Simulation summary

| Compound | Space group | System | Method | Remark | Absorption onset (α = 1 μm⁻¹) [eV] |
|---|---|---|---|---|---|
| BClN<sub>2</sub>Sr<sub>2</sub> | Pnma, no. 62 | gap: G0W0, wavelength: 589, thickness: 500 | r2SCAN+rVV10 with independent particles and G0W0's gap, where absorption reaches 1 per μm | by direct transitions alone, 0.91 eV above the indirect gap | 5.63 |